Computed values

Compound & Symmetry & System & Functional & Remark & Result \\
\hline
second transition state in the aqueous cleavage of the Sn-O bond of Sn(OH)3-OSn(OH)2CH3 (a cluster model of a tin-oxo resist) by HF & - & 3 further explicit waters, etchant at 1 mol/L, a path on which the metal first binds the new group; at this point: H transfer & B3LYP-D4/C-PCM & - & Sn–O distance to the leaving group 2.097 Å; imaginary frequency (absolute value) 316 1/cm \\
reaction of adsorbed Ti(CH3)F3 with adsorbed H to form adsorbed TiF3 and adsorbed CH4 on the Al-terminated (110) facet of Al3Ti & - & - & RPBE//rev-vdW-DF2 & this method puts whole depositions too far uphill & reaction energy E_rxn, non-interacting separate adsorbates -0.30 eV \\
reaction Al(N(CH3)2)(EtCp)* → Al(EtCp)* + N(CH3)2* on Al/Co-terminated CoAl(110) & - & - & harmonic transition-state theory on r2SCAN+rVV10//rev-vdW-DF2 & the same calculation in rev-vdW-DF2 missed its lab check on barriers; the slab's lower magnetic state isn't used & log10 of the rate constant of the forward reaction in s⁻¹ at 200 °C 1.5; log10 of the rate constant of the forward reaction in s⁻¹ at 300 °C 3.6; log10 of the rate constant of the forward reaction in s⁻¹ at 400 °C 5.0; log10 of the site-normalized backward rate constant in s⁻¹ at unit coverages, 300 °C 4.9 \\
gas-phase reaction TiCl3(OSiH3) → TiCl2(OSiH3) + Cl & - & - & ωB97M-V//PBE0-D3(BJ) & - & bond dissociation enthalpy (BDE) at 298 K 366.3 kJ mol⁻¹; reaction free energy at 298 K and 1 bar 319 kJ mol⁻¹; reaction free energy at 500 K and 1 bar 287 kJ mol⁻¹; reaction free energy at 700 K and 1 bar 255 kJ mol⁻¹ \\
alpha-GaN & - & Sn_Ga-V_Ga pair, net spin 2 μB at charge 0 and 1 μB at charge -1 & HSE06 + one-dimensional multiphonon theory & the carrier changes its orbital on the way; from an extrapolated curve; other routes probably dominate; such values missed their lab check badly, and real capture can be far faster & σ_p(T = 300 K) for direct multiphonon capture of a hole at a defect of charge -1 7.3e-18 cm²; σ_p(T = 150 K) for direct multiphonon capture of a hole at a defect of charge -1 3.7e-18 cm²; σ_p(T = 450 K) for direct multiphonon capture of a hole at a defect of charge -1 2e-17 cm²; hole capture coefficient C_p at 300 K by direct multiphonon capture, initial charge state -1 7.3e-11 cm³/s; thermal activation energy of σ_p near 300 K, hole capture by the defect in charge state -1 0.05 eV \\
initially clean amorphous InGaZnO4 with 0.9 O atoms per nm² each replaced by 2 F & - & reaction O(surface) + 2 HF(g) → 2 F(surface) + H2O(g), 1.16 nm² cell & RPA@PBEsol//r2SCAN+rVV10 & not checked against measurements; one patch of a glass that a learned potential made & mean reaction energy between zero coverage and this coverage -1.80 eV \\
gaseous MoMeF2 & - & name: difluoro(methyl)molybdenum & B2GP-PLYP-D3(BJ)//ωB97X-D3(BJ) & not checked against measurements; spin-contaminated & VEA 0.69 eV \\
(101) face of alpha-cristobalite SiO2 carrying 4.9 hydroxyls per square nanometre as single silanols & - & adsorbed product of the step O-H* + Hf(OMe)4 → O-Hf(OMe)3* + MeOH, coverage 0.61 per nm² & r2SCAN on r2SCAN+rVV10 geometries & the product may have lower forms & change in vacuum level on adsorption (after minus before) -0.57 eV \\
isolated Kr⁰–Re⁰ atom pair & - & lowest electronic state found, relative to the separate atoms & scalar-relativistic MP2 & not checked against measurements; lacks spin-orbit coupling, which matters here & interaction energy at a separation of 1.8 Å 9.075 eV; interaction energy at a separation of 2 Å 4.567 eV; interaction energy at a separation of 2.2 Å 2.426 eV; interaction energy at a separation of 2.4 Å 1.397 eV; interaction energy at a separation of 2.6 Å 0.829 eV; interaction energy at a separation of 2.8 Å 0.482 eV \\
N dopant at the O site of amorphous Ga-Zn-O with cation ratio Ga:Zn = 1:2 & - & at an O site originally bonded to Ga at 1.89 Å, Zn at 1.96 Å, Zn at 2.01 Å, Zn at 2.02 Å, Fermi level at the conduction band minimum, against ½N2 and ½O2 & r2SCAN meta-GGA & a learned potential made the glass; not checked against measurements, and a related check on crystals missed; a single hole may be bound too weakly; one site in one model & E_f (q = 0) 4.59 eV \\
gaseous SOI2 & - & name: diiodooxosulfur & binary-encounter-Bethe (BEB) theory on Hartree-Fock orbitals with an ωB97M-V threshold & not checked against measurements & total electron-impact ionization cross section at 10 eV 0.175 Å²; total electron-impact ionization cross section at 12 eV 1.28 Å²; total electron-impact ionization cross section at 15 eV 3.69 Å²; total electron-impact ionization cross section at 20 eV 6.98 Å²; total electron-impact ionization cross section at 30 eV 11.1 Å²; total electron-impact ionization cross section at 50 eV 13.9 Å² \\
production of NO⁻ plus W(CO) by dissociative attachment of a free electron to vapor-phase W(CO)(NO) & - & - & PBE0-D3(BJ)//ωB97X-D3(BJ) & not checked against measurements; a ground state's spin is unsure & reaction threshold energy from thermochemistry at 0 K 3.28 eV \\
dissociative electron ionisation of an isolated Ni(CO)3(N2) molecule into Ni(CO)2(N2)⁺, neutral CO and 2 outgoing electrons & - & - & B2GP-PLYP-D3(BJ)//ωB97X-D3(BJ) & not checked against measurements; the double hybrid and the other functionals disagree & reaction threshold energy from thermochemistry at 0 K 10.78 eV \\
SiH4(g) → Si(s) + 2 H2(g) & - & - & optB88-vdW//rev-vdW-DF2 & not checked against measurements & ΔE_elec of reaction -0.20 eV; ΔG at 200 °C with each gas at 1 bar -0.70 eV; ΔG at 300 °C with each gas at 1 bar -0.80 eV; ΔG at 400 °C with each gas at 1 bar -0.90 eV \\
hydrogen-terminated 4H-SiC(0001) surface with one H bonded to each topmost Si & - & reaction Si-H* + MoOCl4 → Si-Cl* + MoHOCl3, 0.98 nm² cell & optB88-vdW//r2SCAN+rVV10 & r2SCAN+rVV10 missed its lab check on barriers; on the hexagonally stacked one of this polytype's two terraces & transition-state energy referenced to the reactants at infinite separation 1.32 eV \\
HfNi4P2 & #136 & r2SCAN structure & r2SCAN + Boltzmann transport with a constant mean free path & this method missed its lab check & 295 K ordinary Hall coeff. (low field, B along a, − for electrons, + for holes) 0.738 ×10⁻¹⁰ m³/C; ordinary Hall resistivity per unit field ρ_H/B at 295 K for weak B along c (negative for electron-like conduction) 0.948 ×10⁻¹⁰ m³/C; low-field ordinary Hall constant at 295 K, averaged over field directions (positive if hole-like) 0.808 ×10⁻¹⁰ m³/C \\
unmodified (-111) face of monoclinic-phase ZrO2 & - & reaction Zr* + HfCl4(g) → [1 Hf in Zr's place]* + ZrCl4(g) at a top Zr atom (originally bonded to 6 O), 1.33 nm² cell & ωB97M-V//r2SCAN+rVV10 & not checked against measurements & ΔE_conv 0.03 eV \\
W6 on S-deficient monolayer MoS2 (freestanding, one S vacancy per 16 top S sites) & - & lowest form found, unreacted with the surface & HSE06+D3(BJ)//r2SCAN+rVV10 & the same calculation in r2SCAN+rVV10 missed its lab check; each separated part has a vacancy of its own; rests on an intact structure that is metastable against reacting with the surface & fragmentation energy, N → 4 + 2 atoms, both fragments adsorbed 1.41 eV \\
fluorine solute at the Σ11[1-10](113) symmetrical tilt grain boundary in face-centered cubic iridium & - & substituting on the most open Ir site, one solute atom per 0.86 nm² & r2SCAN meta-GGA & this method missed its lab check & segregation energy ΔE_seg from a bulk Ir substitutional site (negative if bound) -0.85 eV \\
the gas-phase dissociative ionization e⁻ + CClBrI2 → CClBrI + I⁺ + 2 e⁻ & - & - & B2GP-PLYP-D3(BJ)//ωB97X-D3(BJ) & this method's mean absolute error is over its lab check's limit & reaction threshold energy from thermochemistry at 0 K 11.92 eV \\
gas-phase protolysis Pt(CH3)2(cod) + HCl → Pt(CH3)(cod)Cl + CH4 & - & cod: 1,5-cyclooctadiene & ωB97X-D3(BJ) & - & entropy of activation at 298 K with respect to the free reactants (singlet channel, 1 bar standard state) -146.1 J/(mol K); zero-point energy correction to the activation enthalpy from separated reactants (singlet pathway) 1.9 kJ mol⁻¹ \\
N(CH3)3 loss from AlH3(N(CH3)3)* to give AlH3* + N(CH3)3* on RuAl(100) (Al-terminated) & - & - & harmonic transition-state theory on r2SCAN+rVV10//rev-vdW-DF2 & the same calculation in rev-vdW-DF2 missed its lab check on barriers & log10 of the rate constant of the forward reaction in s⁻¹ at 200 °C 5.4; log10 of the rate constant of the forward reaction in s⁻¹ at 300 °C 6.9; log10 of the rate constant of the forward reaction in s⁻¹ at 400 °C 7.9; log10 of the site-normalized backward rate constant in s⁻¹ at unit coverages, 300 °C 7.7; log10 γ at 300 °C, γ = reaction probability per gas-surface collision 0.0 \\
lithium and scandium co-doped ZnO, hexagonal BN-like polymorph with planarity enforced, 25% and 25% of cation sites respectively & - & stress-free, one quasi-random Zn24Li12Sc12O48 cell & DFT-LDA & not checked against measurements & total energy difference with respect to the wurtzite phase 0.5 meV per formula unit \\
PF3* on Si-terminated PtSi(011) (setting with b < a < c) & - & - & detailed balance with unit sticking on r2SCAN+rVV10//rev-vdW-DF2 & the same calculation in rev-vdW-DF2 missed its lab check on binding energies & base-10 logarithm of the desorption rate constant in s⁻¹ at 200 °C 9.9; base-10 logarithm of the desorption rate constant in s⁻¹ at 300 °C 11.0; base-10 logarithm of the desorption rate constant in s⁻¹ at 400 °C 11.8 \\